We ran r²SCAN+rVV10 on ZnCuAgGeTe₄ in I-4 and found that its density is 6.00 g/cm³, its energy above competing phases is 3 meV/atom and its cohesive energy is 3.06 eV/atom.
We ran r²SCAN+rVV10 on AcBiSe in I4/mmm and found that its density is 9.00 g/cm³, its energy above competing phases is -82 meV/atom, its cohesive energy is 4.71 eV/atom and its states at Fermi level is 0.08 per eV per atom.